DFT results

RbAg3Te2 (C2/m) by r2SCAN+rVV10 -> average electron effective mass 0.18 m_e
triclinic C₁₀H₁₂N₄OS (No. 2) by r2SCAN+rVV10 -> average electron effective mass 4.70 m_e
monoclinic InTeCl (indium telluride chloride) (No. 14) by r2SCAN+rVV10 -> average electron effective mass 1.40 m_e
Cd2ScNbO6 (P21/c) by r2SCAN -> average electron effective mass 0.46 m_e
orthorhombic Rb₂ZrTiS₅ (No. 36) by r2SCAN+rVV10 -> average electron effective mass 3.50 m_e
triclinic C₆H₁₆N₂O₇P₂Zn (No. 2) by r2SCAN+rVV10 -> average electron effective mass 1.20 m_e
Mn3Cr3Te2O16 (P1) by r2SCAN+U -> average electron effective mass 2.10 m_e
monoclinic Rb₂HgTcCl₆ (No. 12) by r2SCAN+rVV10 -> average electron effective mass 4.30 m_e
monoclinic Rb₂Zn(CO₃)₂ (No. 12) by r2SCAN -> average electron effective mass 0.90 m_e
PmRhTeO6 (P-31c) by r2SCAN -> average electron effective mass 4.00 m_e
triclinic C₈H₁₄N₄S (No. 2) by r2SCAN+rVV10 -> average electron effective mass 15.00 m_e
Rb3NaTl2Cl6 (C2/m) by r2SCAN+rVV10 -> average electron effective mass 0.66 m_e
RbNaPbF6 (P312) by r2SCAN -> average electron effective mass 1.30 m_e
tetragonal Tl₂BaP₄O₁₂ (No. 82) by r2SCAN -> average electron effective mass 1.70 m_e
cubic AgSbF₆ (silver hexafluoroantimonate(V)) (No. 225) by r2SCAN -> average electron effective mass 0.60 m_e
Y2Zr24O51 (Pmm2) by r2SCAN -> average electron effective mass 0.97 m_e
Pb4Sb6S13 (C2/m) by r2SCAN+rVV10 -> average electron effective mass 0.43 m_e
monoclinic KBeCrO₃ (No. 11) by r2SCAN+U -> average electron effective mass 7.50 m_e
monoclinic Tl₃Bi₂CrS₆ (No. 12) by r2SCAN+rVV10 -> average electron effective mass 0.81 m_e
triclinic MgFeSn₂O₆ (No. 1) by r2SCAN+U -> average electron effective mass 0.31 m_e
orthorhombic TlGeS₂ (No. 62) by r2SCAN+rVV10 -> average electron effective mass 0.52 m_e
rhombohedral Rb₃Tl₃HgCl₈ (No. 166) by r2SCAN+rVV10 -> average electron effective mass 1.40 m_e
triclinic C₂₈H₄₀NiO₂P₂ (No. 2) by r2SCAN+rVV10 -> average electron effective mass 15.00 m_e
triclinic AgInCr₂O₈·2H₂O (No. 2) by r2SCAN -> average electron effective mass 3.50 m_e